According to PBEsol, NbEuLi2O2N2 (Fmm2, No. 42) has an energy to lift an f electron into the empty bands, in the Hubbard-I limit of 7.6 eV.

According to r2SCAN, the thorium protactinium hafnium phosphide ThPa2Hf2P5 (R-3m, No. 166) has a volume of 20.8 Å³ per atom.

At the PBE level, Sm2RuAl3 (P63/mmc) (no spin) shows a density of 6.66 g/cm³ and a states at Fermi level of 0.46 per eV per atom.

At the PBE level, the barium gold phosphide Ba5Au4P5 (R-3m, No. 166) (non-spin-polarized) shows a density of 7.04 g/cm³, a cohesive energy of 3.69 eV/atom and a states at Fermi level of 0.51 per eV per atom.